DFT results

Crystal, Space group, Method, Result
Ti4ZnSi7, I-4m2, DFT-r2SCAN, elastic modulus c11 271 GPa; elastic modulus c12 121 GPa; elastic modulus c13 61.0 GPa; elastic modulus c33 209 GPa; elastic modulus c44 116 GPa; elastic modulus c66 155 GPa
C11H14N2O5, P21, r2SCAN+rVV10, elastic modulus c46 -0.2 GPa
VIr, Cmcm, DFT-r2SCAN, elastic modulus c11 442 GPa; elastic modulus c12 226 GPa; elastic modulus c13 239 GPa; elastic modulus c22 437 GPa; elastic modulus c23 207 GPa; elastic modulus c33 430 GPa
CaGaSi, P-6m2, DFT-r2SCAN, elastic modulus c11 163 GPa; elastic modulus c12 60.7 GPa; elastic modulus c13 19.3 GPa; elastic modulus c33 89.6 GPa; elastic modulus c44 39.3 GPa